compound & method & remark & E$_{th}$ (thermochemical, 0 K) [eV] \\
\hline
gas-phase dissociative electron attachment e⁻ + GeCl(OMe) → GeCl + OCH3⁻ & ωB97M-V//ωB97X-D3(BJ) & not checked against measurements & 2.41 \\
gas-phase dissociative electron attachment e⁻ + AlMe2(tBu) → AlMe(tBu) + CH3⁻ & ωB97M-V//ωB97X-D3(BJ) & not checked against measurements & 3.56 \\
the gas-phase dissociative electron attachment e⁻ + BCl3 → BCl2⁻ + Cl & r2SCAN-D4//ωB97X-D3(BJ) & not checked against measurements & 3.85 \\
H⁻ production by DEA to gas-phase SnH$_2$F with SnHF as the neutral fragment & r2SCAN-D4//ωB97X-D3(BJ) & not checked against measurements & 0.97 \\